- Cu(100) with its terrace covered by 1.0 I per nm², etch step *Cu + *I → CuI(g) (the Cu is an adatom, and takes I from the terrace), 1.01 nm² supercell: RPBE//r²SCAN+rVV10 (remark: not checked against measurements) net reaction energy after product desorption 2.08 eV, reaction energy to the adsorbed products, before desorption 0.07 eV, reaction energy of the product desorption step 2.01 eV